Simulation summary

sulvanite-type Cu3NbTe4 in P-43m | GGA-PBEsol | volume per atom 26.1 Å³/atom
Al4Ir5Hf in P4/mmm, +1.5% uniaxial strain along [001] | GGA-PBEsol | volume per atom 14.1 Å³/atom